First-principles data

With r2SCAN+U, we obtain for trigonal Fe4K2O7 in P-31m a r2SCAN+U thermal pressure coefficient at 300 K of 3.39 MPa/K.

Calculations on cubic MnLi2Cl4 in Fd-3m with r2SCAN+U yield a r2SCAN+U thermal pressure coefficient at 300 K of 2.93 MPa/K.

With r2SCAN+U, we obtain for rhombohedral CrAl3O6 in R3 a r2SCAN+U thermal pressure coefficient at 300 K of 3.93 MPa/K.